Compound, Space group, System, Theory, Remark, Result
aqueous equilibrium [Cu(C3H2O4)(H2O)2]⁻ + C3H2O4²⁻ ⇌ [Cu(C3H2O4)2(H2O)]³⁻ + H2O, -, "ligand, in any protonation state: malonate", LC-ωPBE-D3(BJ)/SMD//B3LYP-D4 with no outer waters, the same calculation in ωB97M-V/SMD missed its lab check; the method's mean absolute error on like measurements is 8.8 log units, log10 of the binding constant at 25 °C 3.8
the reaction cyclo[C(CH3)CH2CH2CH2CH]* → cyclo[C(CH3)CH2CH2CHCH]* + H* on Al/Sc-terminated Al3Sc(111), -, -, rev-vdW-DF2, this method missed its lab check, activation barrier from the adsorbed reactant 0.65 eV; energy of the transition state relative to the gas-phase reactant -0.01 eV
F- and NH-containing amorphous Si3N4 after atomic rearrangement, -, "one impact of a neutral 50 eV Ar atom, incident along the normal, on a line that passes 1.77 Å from H 0.7 Å above the top and 1.30 Å from N at the top, slab at 0 K, depths below the host's highest atom, negative above it", r²SCAN molecular dynamics, "the total energy wasn't well conserved; one trajectory, not a mean; a learned potential made the glass", gain in potential energy (at 230.9 fs) 19.50 eV; gain in potential energy (at 312 fs) 15.60 eV
gas-phase ion-pair formation e⁻ + SiH3(OiPr) → SiH3⁻ + OiPr⁺ (rearranged) + e⁻, -, -, ωB97M-V//ωB97X-D3(BJ), not checked against measurements, thermochemical threshold energy at 0 K 8.87 eV
excess hydrogen atom in a-TaN, -, "in one cell, at the most stable site, with nearby atoms Ta 1.86, Ta 1.92, N 2.23 Å away", r²SCAN, a learned potential made the glass, Bader charge of H -0.44 e; rough partial volume of H 3.0 Å³; largest displacement of a host atom (one of N) 0.40 Å
beta-Ga2O3, C2/m, "C on O's site next to F on O's site, charge 0, spin 1/2, on the O site with 3 Ga at a mean 1.91 Å and the O site with 3 Ga at a mean 1.87 Å, about C1 symmetry, nucleus: F with 2 Ga at 1.89 to 2.14 Å, part of the defect, 2.99 Å from the atom with the most spin", HSE, this charge is never the stable one; in a test radical the isotropic part was over 25% off the all-electron value, isotropic ¹⁹F hyperfine coupling a 13.0 MHz; axial ¹⁹F hyperfine coupling b (A∥ = a + 2b) 7.73 MHz
bare (001) surface of monoclinic HfO2, -, "etch step Br2(g) → Br (on 1 Hf and 1 O) + Br (on 2 Hf) (Br2 breaking its Br-Br bond), 1.06 nm² cell", rev-vdW-DF2//r²SCAN+rVV10, "not checked against measurements; the surface is metastable, as it has a lower form", adsorption energy before reaction (negative if bound) -1.35 eV; reaction energy (from the separated reactants to the product) -1.15 eV
NiO(100) at zero adsorbate coverage, -, "etch step ClF3(g) → ClF2 (on 2 Ni) + F (on 1 Ni) (ClF3 breaking its Cl-F bond), 1.38 nm² cell", rev-vdW-DF2//r²SCAN+rVV10, not checked against measurements; no Hubbard U, reaction energy (from the separated reactants to the product) -4.09 eV
clean Mo(110), -, "reaction [C4H10O3P]* + Ru(tmm)(CO)3 → [C4H10O3P]Ru(tmm)(CO)2* + CO (Ru(tmm)(CO)3 = tricarbonyl(trimethylenemethane)ruthenium) at a full inhibitor layer of butylphosphonic acid (bound by BuPO3H2 → PC4H10O3* + ½ H2; 5.9 per nm²), less one molecule per cell,, 1.54 nm² cell", rev-vdW-DF2//r²SCAN+rVV10, "not checked against measurements; from a constrained structure, not a true saddle; the reference layer relaxed to a lower form", transition-state energy (relative to the separated reactants) 5.10 eV; activation barrier (from the adsorbed state) 5.44 eV
Li2MgIn, Fm-3m, "averaged over orientations, single crystal with fully diffuse surfaces", PBEsol + a Boltzmann size-effect model, not checked against measurements; its bulk resistivity comes from a calculation that missed its lab check, thin-film resistivity at 295 K (5 nm thick) 19.7 μΩ cm; thin-film resistivity at 295 K (10 nm thick) 14.5 μΩ cm; thin-film resistivity at 295 K (20 nm thick) 11.7 μΩ cm; thin-film resistivity at 295 K (50 nm thick) 9.97 μΩ cm
the reaction C2H4* → CH2CH* + H* on Si-terminated hexagonal MoSi2(10-11), -, -, rev-vdW-DF2, -, C-H distance in the transition state (breaking bond) 1.61 Å; magnitude of the transition state's imaginary frequency (rigid slab) 1035 cm-1; net Bader charge on the adsorbate in the transition state -1.50 e; zero-point correction to the forward barrier -0.16 eV
a-InGaZnO (In:Ga:Zn = 1:1:4), -, "O atom (bonded to 1 Ga and 3 Zn; 3.53 Å from the defect) at interstitial H (charge -1; as H on metal; nearest metals Zn at 1.7 Å, Zn at 1.8 Å, Zn at 2.4 Å, Zn at 2.6 Å and Zn at 2.6 Å)", r²SCAN, such values missed their lab check; a learned potential made the glass; usually not the lowest form at this charge, quadrupole coupling C_Q of ¹⁷O -2.45 MHz; field-gradient asymmetry η 0.09
LuPb3, "Pm-3m, cubic", r2SCAN structure, PBEsol + Boltzmann transport with a constant mean free path, the same calculation in r2SCAN missed its lab check, ordinary weak-field Hall coefficient at 295 K (negative if electron-like) 3.09 ×10⁻¹⁰ m³/C
reactant complex of the gas-phase ligand exchange Ru(Me-amd)2(CO)2 + Al(CH3)3 → Ru(Me-amd)(CH3)(CO)2 + Al(Me-amd)(CH3)2, -, "singlet; Me-amd: N,N'-dimethylacetamidinate", ωB97M-V//ωB97X-D3(BJ), not checked against measurements, enthalpy at 298 K relative to the separated reactants -106.3 kJ/mol
non-crystalline SiO2 with 4.1 surface OH groups per square nanometer, -, "MoO2Cl2 adsorbed on a full inhibitor layer of trimethoxy(propyl)silane (bound by Si(nPr)(OMe)3 + H* → SiC5H13O2* + CH4O; 2.8 per nm²), 1.45 nm² cell, gas at 10 Pa", transition-state theory on r²SCAN+rVV10, not checked against measurements; one patch of a glass that a learned potential made; the slab has a lower form; with estimated vibrations, "log10 of the equilibrium fractional coverage by the intact molecule, ignoring reactions (400 °C) -10.1"
Cl-terminated Si0.5Ge0.5(100)-(2×1) with one Cl per dimer atom, -, "etch step (*Ge)(*Si)(*SiCl)GeCl + HCl(g) → (*Si)(*SiCl)GeCl2 + *GeH (HCl breaking the Ge-Ge back bond), at the Ge that starts bonded to Cl at 2.16, Si at 2.40, Si at 2.47 and Ge at 2.44 Å, whose 2.44 Å bond breaks, 1.22 nm² cell", r²SCAN+rVV10, this method missed its lab check on barriers; a lower path may exist; one random arrangement of the alloy, activation barrier (from the adsorbed state) 1.88 eV; transition-state energy (relative to the separated reactants) 1.70 eV; reverse barrier 1.16 eV; overall barrier (largest rise from any state to a later one) 1.88 eV
wurtzite Al0.67Sc0.33N with Be on 18.8% of the cation sites and compensating vacancies on 6.25% of the N sites, -, "stress-free, one quasi-random Al23Sc16Be9N45 cell", HSE, the same calculation in r2SCAN+rVV10 missed its lab check, electromechanical coupling kt² 24.0 %
dissociative electron attachment to gas-phase RhH(CO)2 yielding H⁻ and Rh(CO)2, -, -, ωB97M-V//ωB97X-D3(BJ), not checked against measurements, thermochemical threshold energy at 0 K 2.16 eV
amorphous In-Zn oxide (In:Zn = 1:3), -, "O atom (neighbours Zn at 1.92 Å (which has 3 O), Zn at 1.93 Å (4 O), Zn at 2.01 Å (4 O), In at 2.13 Å (6 O); 2.42 Å from the defect) with the most spin in its sphere at interstitial H (charge 0; as H on metal; nearest metals Zn at 1.6 Å, Zn at 1.7 Å, Zn at 2.8 Å, In at 2.9 Å and Zn at 3.4 Å)", LAK on r²SCAN geometries, a learned potential made the glass; the structure isn't a minimum in HSE06; this form is never the stable one in HSE06, isotropic ¹⁷O hyperfine coupling -35.6 MHz; principal ¹⁷O hyperfine value (smallest in size) -9.2 MHz; principal ¹⁷O hyperfine value (middle in size) -9.7 MHz; principal ¹⁷O hyperfine value (largest in size) -88.1 MHz
AlI2* → AlI* + I* on Cu(111), -, -, rev-vdW-DF2, the saddle has no imaginary mode on a rigid slab, Al-I distance in the transition state (breaking bond) 3.19 Å; net Bader charge on the adsorbate in the transition state 0.49 e; zero-point correction to the forward barrier -0.01 eV
NiSi, "Pnma, orthorhombic", Ag-for-Si substitution, PBEsol on r²SCAN geometries, not checked against measurements, solution energy (against bulk Ag and bulk Si) 1.98 eV
"neighbouring pair of S vacancies, one in the top and one in the bottom S sublayer, in free-standing monolayer 1T-PtS2", -, -, r²SCAN+rVV10, an unsure charge correction; such values missed their lab check, transition level above valence band (+2/+1) -0.63 eV; transition level below conduction band (+2/+1) 2.69 eV; transition level relative to the vacuum level (+2/+1) -7.31 eV
GaAs, "F-43m, cubic", "scandium at a substitutional gallium site at the extrinsic stacking fault on the (111) plane, charge 0, relative to its site in the bulk", HSE06 on r²SCAN geometries (VASP), not checked against measurements, "site energy (1.2 Å from the fault's middle towards the anion face, in cubic stacking) -0.065 eV; site energy (2.0 Å from the fault's middle towards the cation face, in hexagonal stacking) -0.052 eV"
Ru, -, "vacancy-mediated Ru self-diffusion, path: a nearest-neighbour hop in the basal plane", GGA-PBEsol, this method missed its lab check, migration volume (positive if pressure raises the barrier) 2.7 Å³; slope of the migration barrier with tensile biaxial strain in the (001) plane -74 meV/%; slope of the migration barrier with tensile strain under uniaxial stress along [100] (minimum over orientations) -58 meV/%; slope of the migration barrier with tensile strain under uniaxial stress along [100] (maximum over orientations) 34 meV/%